DFT results

According to DFT (PBEsol), the (100) surface of Ba3In2Ge2 (Immm) (4.5 Å film) has a vacuum work function of 2.7 eV.
At the DFT (PBEsol) level, a (100) film of ruthenium diboride (t ≈ 10 Å, outermost Ru atoms replaced with Fe) shows a vacuum work function of 5.1 eV.
At the DFT (r2SCAN) level, the (110) surface of Fe3Al5 (P4/mmm) (4.1 Å film) shows a vacuum work function of 4.4 eV.
At the DFT (PBEsol) level, the (110) surface plane of B2 CuBe (film 20.7 angstroms in thickness) shows a vacuum work function of 5.1 eV.